Crystal; System; Method; Remark; O K-edge onset (σ = 0.25 Mb, 1 eV broadening, calibrated to expt. ZnO peak, avg. of 16 sites) [eV]; Lower end of the range of oxygen K-edge onsets across 16 sites (defined at 0.25 Mb, 1 eV spectral broadening, energy axis calibrated with the measured ZnO peak) [eV]; O K-edge XANES onset energy (maximum across 16 sites, 0.25 Mb cross-section criterion, 1 eV broadening, energy scale aligned with the measured ZnO peak) [eV]; Standard deviation (1σ) of the O K-edge absorption onset over 16 sites [eV]; O K-edge absorption onset averaged over the 3 sites bonded to 2 Ga and 2 Zn (0.25 Mb threshold, 1 eV broadening, calibrated to the measured ZnO peak) [eV]; ⟨E_onset⟩ of the O K edge (mean of 5 sites coordinated to 1 In + 1 Ga + 1 Zn, σ_abs = 0.25 Mb, broadening 1 eV, aligned to exp. ZnO peak) [eV]
amorphous InGaZnO4 (cooled at 3 K/ps); O atom (of those within 4 Å) whose 1s level changes most at an O vacancy (charge 0); LAK with a full core hole on r2SCAN geometries; "such values missed their lab check; a learned potential made the glass; some sites include a lasting rearrangement of the glass"; 531.89; 531.00; 532.97; 0.56; 532.52; 531.52